Simulation summary

| crystal | symmetry | case | functional | remark | result |
|---|---|---|---|---|---|
| Sc4CoCu3 intermetallic | P4/mmm | - | PBEsol | - | Young's modulus (Hill average) 117.2 GPa; elastic constant C11 155.0 GPa; elastic constant C12 75.94 GPa; elastic constant C13 80.56 GPa; elastic constant C33 149.4 GPa; elastic constant C44 50.35 GPa |
| MnAu2Ga intermetallic | Fm-3m | in the MnRh2Ga lattice | r²SCAN | doubtful | Young's modulus (Hill average) 108.8 GPa; elastic constant C11 295.3 GPa |